Calculations on CsSrGaF6 (P312) with r²SCAN shifted to the HSE06 gap yield a refractive index at 589 nm (across c) of 1.40 and a refractive index at 589 nm (along c) of 1.39.

With r²SCAN shifted to the HSE06 gap, we obtain for FeGe4P4 (P1) a refractive index at 589 nm (at 27° from c) of 4.38, a refractive index at 589 nm (at 8° from b) of 4.52 and a refractive index at 589 nm (at 47° from a) of 4.74.

Calculations on RbPb3Cl7 (C2/m) with r²SCAN+rVV10 shifted to the HSE06 gap yield a refractive index at 589 nm (at 7° from c) of 2.05, a refractive index at 589 nm (nearly perpendicular to the bc plane) of 2.07 and a refractive index at 589 nm (along b) of 2.15.

Calculations on Ge2VO6 (C2/c) with r²SCAN+U shifted to the HSE06 gap yield a refractive index at 589 nm (at 18° from c) of 1.93, a refractive index at 589 nm (along b) of 1.96 and a refractive index at 589 nm (at 38° from a) of 2.03.

With r²SCAN shifted to the HSE06 gap + spin-orbit coupling, we obtain for bismuth telluride iodide (P63mc) a refractive index at 589 nm (across c) of 4.04 and a refractive index at 589 nm (along c) of 4.25.

With r²SCAN shifted to the HSE06 gap, we obtain for ErSbO4 (P21/c) a refractive index at 589 nm (at 31° from a) of 1.94, a refractive index at 589 nm (at 40° from c) of 1.98 and a refractive index at 589 nm (along b) of 1.99.

With r²SCAN+rVV10 shifted to the HSE06 gap, we obtain for aluminum monosulfide (C2/m) a refractive index at 589 nm (nearly perpendicular to the ab plane) of 2.33, a refractive index at 589 nm (along b) of 2.44 and a refractive index at 589 nm (at 6° from a) of 2.46.

Calculations on CaYCuSe3 (Cmcm) with r²SCAN shifted to the HSE06 gap yield a refractive index at 589 nm (along a) of 2.86, a refractive index at 589 nm (along b) of 2.80 and a refractive index at 589 nm (along c) of 2.84.